First-principles data

| Crystal | Symmetry | Method | Result |
|---|---|---|---|
| Cu1 S1 Se2 Y4 | P2/m, monoclinic | DFT (r2SCAN) | second-order elastic constant C46 18.7 GPa |
| Cu2Co(AsO4)2 | P-1 | r2SCAN+U | second-order elastic constant C44 43.2 GPa; second-order elastic constant C55 37.4 GPa; second-order elastic constant C66 64.0 GPa; second-order elastic constant C14 -13.6 GPa; second-order elastic constant C15 45.6 GPa; second-order elastic constant C16 -19.0 GPa |
| La3 Pd4 Zn4 | Immm, orthorhombic | DFT (r2SCAN) | second-order elastic constant C44 17.2 GPa; second-order elastic constant C55 5.1 GPa; second-order elastic constant C66 44.0 GPa |
| HfZr4C4 | I4/m | DFT (r2SCAN) | second-order elastic constant C11 381 GPa; second-order elastic constant C12 86.6 GPa; second-order elastic constant C13 91.8 GPa; second-order elastic constant C33 421 GPa; second-order elastic constant C44 130 GPa; second-order elastic constant C66 144 GPa |
| YAsS4 | P-1 | r2SCAN+rVV10 | second-order elastic constant C11 73.7 GPa; second-order elastic constant C12 8.2 GPa; second-order elastic constant C13 14.6 GPa; second-order elastic constant C22 61.1 GPa; second-order elastic constant C23 7.6 GPa; second-order elastic constant C33 24.7 GPa |
| La4 P1 Pd1 Te2 | P2/m, monoclinic | r2SCAN+rVV10 | second-order elastic constant C11 83.7 GPa; second-order elastic constant C12 52.5 GPa; second-order elastic constant C13 49.5 GPa; second-order elastic constant C22 93.2 GPa; second-order elastic constant C23 48.6 GPa; second-order elastic constant C33 93.3 GPa |
| Cu3AsTe4 | I-42m | r2SCAN+rVV10 | second-order elastic constant C11 80.7 GPa; second-order elastic constant C12 51.1 GPa; second-order elastic constant C13 49.8 GPa; second-order elastic constant C33 77.7 GPa; second-order elastic constant C44 29.9 GPa; second-order elastic constant C66 27.4 GPa |
| Ce1 Mn1 O4 Rb2 | P2/m, monoclinic | r2SCAN+U | second-order elastic constant C46 -5.1 GPa |
| Cu1 Mg1 Rh6 | C2/m, monoclinic | DFT (r2SCAN) | second-order elastic constant C46 -1.5 GPa |
| B6 F1 Li1 O9 | Pna2_1, orthorhombic | DFT (r2SCAN) | second-order elastic constant C44 21.9 GPa; second-order elastic constant C55 41.5 GPa; second-order elastic constant C66 23.1 GPa |
| Ba4 In1 Zn1 | P4/mmm, tetragonal | r2SCAN+rVV10 | second-order elastic constant C11 30.1 GPa; second-order elastic constant C12 9.8 GPa; second-order elastic constant C13 9.6 GPa; second-order elastic constant C33 22.0 GPa; second-order elastic constant C44 8.0 GPa; second-order elastic constant C66 15.3 GPa |
| phosphorus pentachloride | C2/m, monoclinic | r2SCAN+rVV10 | second-order elastic constant C11 23.8 GPa; second-order elastic constant C12 16.5 GPa; second-order elastic constant C13 8.9 GPa; second-order elastic constant C22 26.2 GPa; second-order elastic constant C23 11.9 GPa; second-order elastic constant C33 19.1 GPa |
| niobium dioxide | C2/m, monoclinic | DFT (r2SCAN) | second-order elastic constant C44 39.1 GPa; second-order elastic constant C55 47.6 GPa; second-order elastic constant C66 51.5 GPa; second-order elastic constant C15 -3.8 GPa; second-order elastic constant C25 2.4 GPa; second-order elastic constant C35 -4.2 GPa |
| C17H11LaO11 | P-1, triclinic | r2SCAN+rVV10 | second-order elastic constant C45 -1.1 GPa; second-order elastic constant C46 0.2 GPa; second-order elastic constant C56 -15.6 GPa |
| Ca1 S8 Zr4 | C2/m, monoclinic | DFT (r2SCAN) | second-order elastic constant C11 123 GPa; second-order elastic constant C12 35.5 GPa; second-order elastic constant C13 18.9 GPa; second-order elastic constant C22 121 GPa; second-order elastic constant C23 18.9 GPa; second-order elastic constant C33 53.3 GPa |
| Al1 La1 Mg2 | Cmcm, orthorhombic | DFT (r2SCAN) | second-order elastic constant C11 98.0 GPa; second-order elastic constant C12 18.0 GPa; second-order elastic constant C13 44.4 GPa; second-order elastic constant C22 116 GPa; second-order elastic constant C23 18.1 GPa; second-order elastic constant C33 60.2 GPa |